compound; space group; case; functional; remark; result
gallium zinc oxide (amorphous, 1 Ga per 2 Zn); -; "O atom (bonded to 2 Ga and 1 Zn; 2.62 Å from the defect) at interstitial H (charge -1; as a hydroxyl; nearest metals Zn at 2.4 Å, Ga at 2.4 Å, Zn at 2.4 Å, Zn at 2.7 Å and Zn at 2.7 Å)"; r²SCAN; "such values missed their lab check; a learned potential made the glass; metals trap two of the electrons, and in HSE06 such forms are almost never as stable as charge +1"; "¹⁷O QCC (C_Q) 5.70 MHz; quadrupole asymmetry parameter η 0.52"
Mo(110) with half a monolayer of O adsorbed at three-fold hollows in a (2×1) pattern; -; O atom (bonded to C, and to 2 Mo of the surface) of intact adsorbed tricarbonyl(2,3-dimethylbutadiene)ruthenium, adsorbate coverage of 0.89 per nm²; PBEsol ΔSCF on r²SCAN+rVV10 geometries; "its lab check passed, but had no case like this; at best metastable, as a reacted form is lower"; Fermi-referenced O 1s XPS binding energy calibrated to a single measured peak 531.48 eV
the aqueous cleavage of the Si-Si bond of Si(SiH3)F2-SiH3 (a cluster model of silicon) by HF with acetic acid; -; 3 further explicit waters, etchant at 1 mol/L, its parts already together, an alternative to the lowest path found, associative path; LC-ωPBE-D3(BJ)/SMD//B3LYP-D4; this method missed its lab check; Gibbs energy of activation at 25 °C taken as the largest increase from the reactants or any preceding minimum 92.2 kJ mol⁻¹
organosilicate glass (SiCOH) with CH2 as a quarter of its bridges (modelled as Si32C16O48H32); -; reaction Si-C + H2 → Si-H + H-C of one molecule with one Si-C bond, at one 1.86 Å bond picked for a low transition state, with the attacked Si bonded to 1 O and 3 C, and the leaving C to 2 H and 2 Si at angles of 99°, 107° and 132° to the bond, with the molecule beside it, before it reacts; r²SCAN+rVV10; the glass is a bond-switching model; "net Bader charge of the silicon atom under attack 2.91 e; Bader charge q(C) of the leaving atom -1.45 e; Bader charge of the molecule-derived attacking H 0.00 e; QTAIM charge of the transferred H atom 0.00 e"
NH₂/NH-terminated β-Si₃N₄(0001) (6.0 NH₂/nm², 6.0 NH/nm²); -; "etch step (*N)2(*NH)GeF + HF(g) → (*N)2GeF2···*NH2 (HF adding across the Ge-N back bond (to *NH); Ge in place of the reacting Si atom), 1.50 nm² supercell"; transition-state theory on HSE06-D3(BJ)//r²SCAN+rVV10; "r2SCAN+rVV10 missed its lab check on barriers; a higher saddle may lie on the way"; "log10 of the reaction rate per free site in s⁻¹ from the gas phase at 1 Torr and 250 °C -2.3; log10 of the reaction rate per free site in s⁻¹ from the gas phase at 1 Torr and 600 °C -0.5; log₁₀ of the surface reaction rate constant k (s⁻¹) from the adsorbed state at 25 °C -7.1; log₁₀ of the surface reaction rate constant k (s⁻¹) from the adsorbed state at 250 °C 1.3; log₁₀ of the surface reaction rate constant k (s⁻¹) from the adsorbed state at 600 °C 5.7"
F* on hydroxylated m-ZrO₂(001) at 7.5 bridging OH per nm²; -; 0.93 adsorbates per nm²; rev-vdW-DF2//r²SCAN+rVV10; "not checked against measurements; a bond of the surface opens"; "adsorption energy (negative if bound) -2.84 eV; ΔE_ads relative to ½ F₂(g) -1.66 eV"
reaction Ru(dmbd)(CO)3* + O* → Ru(CH3C(CH)C(CH2)CH3)(CO)3* + OH* on Ru(0001); -; dmbd: 2,3-dimethylbutadiene; RPBE//rev-vdW-DF2; "this method puts whole depositions too far uphill; a ligand is bound by another atom than usual"; reaction energy with each species adsorbed separately 0.31 eV
Ga/P co-substituted HfO₂ (monoclinic, P21/c) with cation fractions of 9.38% and 9.38%, respectively; -; zero pressure, one Hf₂₆Ga₃P₃O₆₄ SQS; r²SCAN+rVV10; -; "ECN(Ga) 5.1; average bond length lav of Ga 1.972 Å; ECN(Hf) 6.3; average bond length lav of Hf 2.109 Å; ECN(P) 4.0; average bond length lav of P 1.552 Å"
interstitial O in a stack of orthorhombic Hf0.5Zr0.5O2 between TiN(111) electrodes; -; interface 1, 1.4 Å from the electrode's surface plane, 6.3×10¹³ /cm²; GGA-PBEsol; one site in one model; "electrons donated by the defect to the electrode (Bader) -0.74; charge state of the O atom by Bader charge partitioning -1.39 e"
B19 WIr; -; (011) surface orientation, in-plane transport direction orthogonal to [100], no grain boundaries, purely diffuse surface scattering; r²SCAN + a Boltzmann size-effect model; "not checked against measurements; its bulk resistivity comes from a calculation that missed its lab check"; "resistivity of a 5 nm wide square wire at 295 K 28.2 μΩ cm; resistivity of a 10 nm wide square wire at 295 K 19.8 μΩ cm; resistivity of a 20 nm wide square wire at 295 K 15.6 μΩ cm"
indium gallium oxide (amorphous, 2 In per 1 Ga); -; Ga atom (bonded to 5 O at 1.93 to 2.00 Å), quenched sample no. 2, free of defects; r²SCAN with semicore states; "such values missed their lab check; a learned potential made the glass"; C_Q(⁷¹Ga) 16.8 MHz
lanthanum iridium boride (LaIr₃B₂); P6/mmm; r2SCAN-optimized geometry; LAK + Boltzmann transport with a constant mean free path; not checked against measurements; "transverse ordinary magnetoresistance Δρ/ρ0 (three-axis mean, B × mean free path = 100 T·nm) 1.4 %; transverse ordinary magnetoresistance Δρ/ρ0 (three-axis mean, B × mean free path = 1000 T·nm) 53 %; three-axis-averaged longitudinal orbital magnetoresistance at Bλ = 100 T·nm 0.45 %; three-axis-averaged longitudinal orbital magnetoresistance at Bλ = 1000 T·nm 8.4 %"